Computed values

According to HSE06 hybrid DFT, NbHfSi2C4 (P3m1) (-2.25% (0001) biaxial strain, out-of-plane dimension fixed) has a theoretical E_gap of 0.00 eV. At the WC level, Pb2AcAgSe4 (I4/mmm) shows a theoretical E_g (direct) of 0.549 eV. According to DFT (PBEsol), NbTaGe (Fmmm) (at the lattice parameters of TaNbSi) has an electronic density of states near the Fermi level (within about 0.2 eV) of 0.669 states/eV per atom. At the r2SCAN meta-GGA level, AlB2-type CrB2 (P6/mmm) (+2.25% biaxial strain in the (11-20) plane) shows a strain along the (11-20) plane normal of -0.793 %. According to HSE06 hybrid DFT, GaAg2Ce (Fm-3m) has a theoretical E_gap of 0.00 eV. According to HSE06 hybrid DFT, SnGe3Si6 (R3m) (+2.4% (0001) biaxial strain, out-of-plane dimension fixed) has a theoretical E_g (direct) of 0.633 eV, an elastic strain energy of 15.78 meV atom⁻¹ and a mean biaxial stress (tension positive) of 4.491 GPa. At the HSE12s level, Ga2Al3CoSc3 (P-62m) shows an electronic density of states near the Fermi level (within about 0.2 eV) of 0.325 states/eV per atom. According to DFT (PBEsol), ZnAuTi (P6_3/mmc) has a Debye temperature from elastic wave velocities of 279.6 K. According to PET-OMat-S (machine-learned potential), Ta3TiW2C3 (P3m1) (remark: without LO-TO splitting) has a highest phonon wavenumber at q = 0 (without LO–TO splitting) of 648 cm^-1. According to HSE06 hybrid DFT, molybdenum dioxide (Fm-3m) has a net magnetization of 0.67 μ_B/atom. At the BEEF-vdW level, Co2CaSi2 (I4/mmm) shows a mean atomic volume of 15.1 Å³ per atom. At the PET-MAD-S 1.6 (machine-learned potential) level, SrHgSn (P63mc) (-2% uniaxial strain along [0001]) shows a mean atomic volume of 28.9 Å³ per atom. At the PET-MAD-S 1.6 (machine-learned potential) level, Y4AsBi2Sb (Cmmm) shows a mean atomic volume of 29.3 Å³ per atom. At the HSE12 level, Nb3CoAl3Ge2 (P-62m) shows a theoretical E_gap of 0.00 eV. At the WC level, HgCdBeS3 (P3m1) shows a directional harmonic mean hole mass ⟨1/m_h*⟩⁻¹ of 0.313 m0. At the r2SCAN meta-GGA level, FeMnNb4Ta4 (Cmmm) (+2.4% [010] uniaxial strain) shows a d_max from Fe to its first coordination shell of 2.701 Å and a mean transverse strain ε_trans of -0.627 %.